Q: What does PBEsol+D3 give for Ba$_2$Zn$_3$As$_2$O$_2$ (I4/mmm) (-3% (100) biaxial strain)?
A: The volume is 17.5 Å^3/atom.

Q: What does PBE+D4 give for Al$_2$PAs (R3m) (-2.4% (11$\bar{2}$0) biaxial strain)?
A: The volume is 20.9 Å^3/atom.